Simulation summary

PdNb<sub>3</sub>Ti<sub>4</sub> (space group Pmmm) / r2SCAN+D3(BJ) / mean density of states in a window of roughly ±0.4 eV centred on E<sub>F</sub> 1.389 states/eV per atom
Al<sub>4</sub>Ga<sub>4</sub>Mg<sub>5</sub> (space group I4/m), (110)-oriented surface, 7.7 Å film / LDA / calculated E<sub>g</sub> 0.00 eV
Pd<sub>3</sub>Se (space group Cmcm), (100)-oriented surface, 3.8 Å film / r2SCAN / vacuum work function 4.41 eV
Hf<sub>4</sub>Se<sub>5</sub>Te<sub>3</sub> (space group Pm), H<sub>i</sub><sup>0</sup> defect, 24-atom cell / rVV10 / mean density of states in a window of roughly ±0.4 eV centred on E<sub>F</sub> 0.237 states/eV per atom